r²SCAN on HSE06 geometries predicts that a nearest-neighbor Al_{Si}–Feᵢ pair in diamond cubic Si (charge 0, spin 3/2, about Cs symmetry, nucleus: Si with 4 Si at 2.35 to 2.39 Å and 1 Fe at 2.80 Å, 2.8 Å from the atom with the most spin) (remark: the isotropic part lacks core polarization) has an isotropic HFCC of ²⁹Si of -5.01 MHz and a b(²⁹Si) (A∥ = a + 2b) of 0.74 MHz.

DD-PBE0 on HSE06 geometries predicts that a vacancy of Si next to interstitial H in α-quartz SiO2 (space group P3221) (charge -2, spin 1/2, about C1 symmetry, nucleus: Si with 5 O at 1.63 to 1.87 Å, 1.64 Å from the atom with the most spin) (remark: the isotropic part lacks core polarization) has an isotropic HFCC of ²⁹Si of 51.6 MHz and a b(²⁹Si) (A∥ = a + 2b) of -0.99 MHz.

r²SCAN on HSE06 geometries gives a nearest-neighbor As_{Si}–Vac_{C} pair in 4H-CSi (4H polytype, charge 0, spin 1/2, on the hexagonal site of Si and the quasi-cubic site of C, about Cs symmetry, nucleus: Si with 4 C at 1.88 to 1.90 Å, 3.06 Å from the atom with the most spin, mean of 2 alike) (remark: the isotropic part lacks core polarization) an isotropic HFCC of ²⁹Si of -29.7 MHz and a b(²⁹Si) (A∥ = a + 2b) of -2.94 MHz.

PBEsol on HSE06 geometries predicts that a nearest-neighbor O_{N}–Vac_{N} pair in sinoite (N₂OSi₂) (charge +1, spin 1/2, about C1 symmetry, nucleus: Si with 1 O at 1.61 Å and 2 N at 1.70 to 1.72 Å, with the most spin) (remark: this charge is never the stable one; the isotropic part lacks core polarization) has an isotropic HFCC of ²⁹Si of -352 MHz and a b(²⁹Si) (A∥ = a + 2b) of -30.1 MHz.

r²SCAN on HSE06 geometries gives a nearest-neighbor Oᵢ–Oᵢ pair in β-N₄Si₃ (charge -1, spin 1/2, about C1 symmetry, nucleus: Si with 4 N at 1.72 to 1.74 Å, 2.61 Å from the atom with the most spin) (remark: the isotropic part lacks core polarization) an isotropic HFCC of ²⁹Si of -57.8 MHz and a b(²⁹Si) (A∥ = a + 2b) of -5.04 MHz.